Calculated properties

HISS run on anatase TiO2 [I41/amd], Al on Ti's site, net spin 2 μB at charge +1 and 1 μB at charge 0 (remark: the same atoms are lower as another defect; the carrier changes its orbital on the way; from an extrapolated curve; such barriers missed their lab check, and real ones can be far lower) finished: classical electron-capture energy barrier from the crossing of the configuration-coordinate curves, initial charge +1 = 0.47 eV
HISS run on rutile SnO2 [P42/mnm], C on O's site, net spin 0 μB at charge 0 and 1 μB at charge -1 (remark: one charge is never the lowest (negative U); a lower electronic state was found; such barriers missed their lab check, and real ones can be far lower) finished: classical electron-capture energy barrier from the crossing of the configuration-coordinate curves, initial charge 0 = 0.04 eV, ΔEb for e⁻ capture (Marcus), initial charge state 0 = 0.04 eV, Eb,p (classical, CC diagram, q = -1 before capture) = 1.03 eV, Marcus barrier for hole capture in charge state -1 = 0.95 eV
HSE06 run on m-HfO2, nearest-neighbor C_O–Sn_Hf pair, on the O site with 3 Hf neighbours at a mean 2.08 Å, net spin 1 μB at charge +1 and 2 μB at charge 0 (remark: one charge is never the lowest (negative U); the spin is unsure; one vibration describes it poorly; from an extrapolated curve; such barriers missed their lab check, and real ones can be far lower) finished: classical electron-capture energy barrier from the crossing of the configuration-coordinate curves, initial charge +1 = 0.44 eV, ΔEb for e⁻ capture (Marcus), initial charge state +1 = 0.04 eV
HISS run on c-In2O3, Ru_In, on the In site with 6 O neighbours at a mean 2.18 Å, net spin 3 μB at charge +2 and 2 μB at charge +1 (remark: the host also self-traps holes; such barriers missed their lab check, and real ones can be far lower) finished: Eb,p (classical, CC diagram, q = +1 before capture) = 0.17 eV, Marcus barrier for hole capture in charge state +1 = 0.15 eV
HISS run on zinc-blende InP [F-43m], Cr on In's site, net spin 3 μB at charge 0 and 4 μB at charge -1 (remark: from an extrapolated curve; such barriers missed their lab check, and real ones can be far lower) finished: classical electron-capture energy barrier from the crossing of the configuration-coordinate curves, initial charge 0 = 0.75 eV, Eb,p (classical, CC diagram, q = -1 before capture) = 0.28 eV
HISS run on wurtzite ZnO [P63mc], F on O's site next to interstitial H, net spin 1 μB at charge +1 and 0 μB at charge 0 (remark: one charge is never the lowest (negative U); the pair isn't bound at some charges; one vibration describes it poorly; from an extrapolated curve; such barriers missed their lab check, and real ones can be far lower) finished: Eb,p (classical, CC diagram, q = 0 before capture) = 0.00 eV
DD-r²SCAN run on beta-Ga2O3 [C2/m], Mo on Ga's site, on the Ga site with 4 O neighbours at a mean 1.84 Å, net spin 0 μB at charge +3 and 1 μB at charge +2, in a metastable form at charge +2 (remark: the host also self-traps holes; such barriers missed their lab check, and real ones can be far lower) finished: Eb,p (classical, CC diagram, q = +2 before capture) = 0.21 eV, Marcus barrier for hole capture in charge state +2 = 0.17 eV
DD-r²SCAN run on beta-Si3N4, nearest-neighbor Al_Si–C_Si pair, net spin 1 μB at charge 0 and 0 μB at charge -1, in a metastable form at charge -1 (remark: from an extrapolated curve; such barriers missed their lab check, and real ones can be far lower) finished: Eb,p (classical, CC diagram, q = -1 before capture) = 0.63 eV
DD-r²SCAN run on sinoite (Si2N2O), Ti_Si, net spin 0 μB at charge 0 and 1 μB at charge -1 (remark: such barriers missed their lab check, and real ones can be far lower) finished: classical electron-capture energy barrier from the crossing of the configuration-coordinate curves, initial charge 0 = 1.16 eV, ΔEb for e⁻ capture (Marcus), initial charge state 0 = 1.01 eV
HISS run on 4H-SiC [P63mc], interstitial C next to interstitial C, net spin 1 μB at charge +1 and 0 μB at charge 0 (remark: from an extrapolated curve; such barriers missed their lab check, and real ones can be far lower) finished: Eb,p (classical, CC diagram, q = 0 before capture) = 0.07 eV
HISS run on GaN, nearest-neighbor Ca_Ga–V_Ga pair, net spin 2 μB at charge -2 and 1 μB at charge -3 (remark: one charge is never the lowest (negative U); the pair isn't bound at some charges; from an extrapolated curve; such barriers missed their lab check, and real ones can be far lower) finished: classical electron-capture energy barrier from the crossing of the configuration-coordinate curves, initial charge -2 = 0.24 eV, Eb,p (classical, CC diagram, q = -3 before capture) = 1.37 eV
r²SCAN run on Si, nearest-neighbor Pt_Si–F_i pair, net spin 0 μB at charge +1 and 1 μB at charge 0, in a metastable form at charge 0 (remark: it has rearranged away from the named sites; the carrier changes its orbital on the way; from an extrapolated curve; such barriers missed their lab check, and real ones can be far lower) finished: classical electron-capture energy barrier from the crossing of the configuration-coordinate curves, initial charge +1 = 0.10 eV, Eb,p (classical, CC diagram, q = 0 before capture) = 0.97 eV